Calculations on orthorhombic MgPd5Pt6 in Immm with DFT (r2SCAN) yield a lightness (L*) of 88, a CIELAB a* of 0.00, a yellowness (b*) of 4 and a C*_ab of 4.

With DFT (r2SCAN), we obtain for trigonal Tl2RhF6 in P-3m1 a magnitude of the spin contribution to the rhodium magnetic moment in the presence of SOC of 0.49 Bohr magnetons.